Simulation summary

Formula & Space group & System & Theory & Defect's donor level, below the conduction-band bottom [eV] & Defect's acceptor level, above the valence-band top [eV] & Defect's deepest level, from the nearer band edge [eV] \\
\hline
rhombohedral TlAlO₂ (thallium aluminum oxide) & R32 & V_Tl & r2SCAN, against HSE06's band edges & 3.41 & 0.69 & 0.69 \\